r2SCAN with semicore states gives an O atom (bonded to 1 In, 1 Ga and 2 Zn at 1.90 to 2.17 Å) in InGaZnO4 (amorphous, quench rate = 270 K/ps) (sample 2, generated by quenching, no defect introduced) (remark: such values missed their lab check; a learned potential made the glass) a ¹⁷O quadrupole coupling C_Q (eQV_zz/h) of 2.81 MHz.